CdCl2-type CoCl2 [R-3m], sheet, 2 layers by rev-vdW-DF2 → mean nearest-neighbour distance 2.415 Å, vertical distance between the top and bottom atoms 8.456 Å, average spacing between adjacent layers 5.766 Å
orthorhombic zinc silicon nitride (100), 10.6 Å thick layer by DFT (PBE) → mean nearest-neighbour distance 1.775 Å, vertical distance between the film's topmost and bottommost nuclei 9.074 Å, shortest interatomic contact 1.650 Å
tetragonal dinickel boride (Ni$_2$B) [I4/mcm, no. 140], (101) surface plane, 4.8 Å thick layer by DFT (PBEsol) → mean nearest-neighbour distance 2.031 Å, vertical distance between the film's topmost and bottommost nuclei 3.493 Å, shortest interatomic contact 2.025 Å
hexagonal NbSiC$_2$ (10$\bar{1}$0) [P6$_3$mc, no. 186], 11.0 Å thick layer by DFT-LDA → mean nearest-neighbour distance 1.897 Å, vertical distance between the film's topmost and bottommost nuclei 10.47 Å, shortest interatomic contact 1.771 Å
cubic PbGe (110) [F$\bar{4}$3m, no. 216], 6.8 Å thick layer by DFT (PBE) → mean nearest-neighbour distance 2.794 Å, vertical distance between the film's topmost and bottommost nuclei 5.295 Å, shortest interatomic contact 2.784 Å
InAlPSb [R3m], (11-20) surface, 6.3 Å film by DFT (PBEsol) → mean nearest-neighbour distance 2.501 Å, vertical distance between the film's topmost and bottommost nuclei 5.184 Å, shortest interatomic contact 2.360 Å
tetragonal indium monobismuthide (InBi) [P4/nmm, no. 129], (100) surface plane, 12.2 Å thick layer by DFT (PBEsol) → mean nearest-neighbour distance 3.081 Å, vertical distance between the film's topmost and bottommost nuclei 9.553 Å, shortest interatomic contact 3.030 Å
ordered TaRhTe$_{0.5}$S$_{3.5}$, ultrathin sheet by DFT (PBE) → mean nearest-neighbour distance 2.415 Å, vertical distance between the top and bottom atoms 3.274 Å, unit-cell parameter a 3.505 Å, b-axis lattice constant 11.63 Å, average distance from Te to its 3 nearest neighbors 2.626 Å, average distance from S to its 3 nearest neighbors 2.454 Å
hexagonal LiMg$_7$ (11$\bar{2}$0) [P$\bar{6}$m2, no. 187], 6.3 Å thick layer by DFT (PBEsol) → mean nearest-neighbour distance 3.058 Å, vertical distance between the film's topmost and bottommost nuclei 4.982 Å, shortest interatomic contact 2.976 Å
WMoS2Se2 [Cm], sheet, 1 layer by r2SCAN+D3(BJ) → mean nearest-neighbour distance 2.444 Å, vertical distance between the top and bottom atoms 3.221 Å, unit-cell parameter a 3.236 Å, b-axis lattice constant 5.606 Å
tetragonal RhNiAs (100) [P4/nmm, no. 129], 12.4 Å thick layer by DFT (PBEsol) → mean nearest-neighbour distance 2.345 Å, vertical distance between the film's topmost and bottommost nuclei 10.75 Å, shortest interatomic contact 2.312 Å
epsilon-indium(II) selenide, ultrathin sheet, 2 monolayers by PBE+D3(BJ) → mean nearest-neighbour distance 2.656 Å, vertical distance between the top and bottom atoms 13.70 Å, average spacing between adjacent layers 8.325 Å
CoNiSi4 [R-3m], (11-20) surface, 7.6 Å film by DFT (PBE) → mean nearest-neighbour distance 2.321 Å, vertical distance between the film's topmost and bottommost nuclei 5.837 Å, shortest interatomic contact 2.294 Å
orthorhombic VGeSi (110) [F222, no. 22], 8.2 Å thick layer by DFT (PBE) → mean nearest-neighbour distance 2.484 Å, vertical distance between the film's topmost and bottommost nuclei 7.831 Å, shortest interatomic contact 2.417 Å
Pb3S2Se [Immm], (001) surface, 6.3 Å film by DFT (PBEsol) → mean nearest-neighbour distance 2.917 Å, vertical distance between the film's topmost and bottommost nuclei 4.137 Å, shortest interatomic contact 2.879 Å
hexagonal Ti$_4$SiPd (11$\bar{2}$0) [P$\bar{6}$m2, no. 187], 9.0 Å thick layer by DFT (PBE) → mean nearest-neighbour distance 2.558 Å, vertical distance between the film's topmost and bottommost nuclei 7.034 Å, shortest interatomic contact 2.505 Å
rock-salt LaSe [Fm-3m], (110) surface, 17.0 Å film by DFT (PBEsol) → mean nearest-neighbour distance 2.973 Å, vertical distance between the film's topmost and bottommost nuclei 15.05 Å, shortest interatomic contact 2.877 Å
monoclinic Sc$_2$InN$_3$ (100) [C2/m, no. 12], 9.5 Å thick layer by DFT-LDA → mean nearest-neighbour distance 2.152 Å, vertical distance between the film's topmost and bottommost nuclei 7.842 Å, shortest interatomic contact 2.087 Å
NaHg, (001) film, about 8 Å thick, with Pb for the outermost Hg by DFT (PBE) → mean nearest-neighbour distance 3.119 Å, vertical distance between the top and bottom atoms 6.067 Å, substituent–host NN distance in the slab 3.131 Å
purple plague (AuAl$_2$), (111) surface plane, 10.4 Å thick layer by r2SCAN meta-GGA → mean nearest-neighbour distance 2.566 Å, vertical distance between the film's topmost and bottommost nuclei 8.177 Å, shortest interatomic contact 2.541 Å
ordered PtSe$_{1.5}$S$_{0.5}$, ultrathin sheet by DFT (PBEsol) → mean nearest-neighbour distance 2.444 Å, vertical distance between the top and bottom atoms 2.672 Å, unit-cell parameter a 7.306 Å, average distance from S to its 3 nearest neighbors 2.382 Å, average distance from Se to its 3 nearest neighbors 2.497 Å
ZrN, (10-10) film, about 8 Å thick, with Ti for the outermost Zr by DFT (PBE) → mean nearest-neighbour distance 2.204 Å, vertical distance between the top and bottom atoms 6.532 Å, substituent–host NN distance in the slab 2.130 Å
orthorhombic BaCl2 [Pnma], (010) surface, 4.7 Å film by DFT (PBE) → mean nearest-neighbour distance 3.064 Å, vertical distance between the film's topmost and bottommost nuclei 2.937 Å, shortest interatomic contact 3.064 Å
orthorhombic NbW (100) [Cmmm, no. 65], 8.0 Å thick layer by DFT (PBEsol) → mean nearest-neighbour distance 2.668 Å, vertical distance between the film's topmost and bottommost nuclei 6.299 Å, shortest interatomic contact 2.611 Å